Simulation summary

Task: estimate the HSE06 ΔSCF on r²SCAN+rVV10 geometries result for a surface Hf atom (bonded to 6 O, and to N of the adsorbate; 0.8 Å below the adsorbate-free surface's top heavy atom) beside intact adsorbed SiMe3(NMe2) on clean monoclinic HfO₂(1̄11) surface (adsorbate coverage of 0.76 per nm²) (remark: its lab check passed, but had no case like this; less sure for a transition metal in a compound).
Answer: XPS chemical shift of Hf 4f7/2 from the substrate component -0.10 eV